Q: What does r²SCAN give for Ba₂CaMgSe₄ (space group P2/m)?
A: The avg. NN distance at the Mg site (6 neighbors) is 2.917 Å.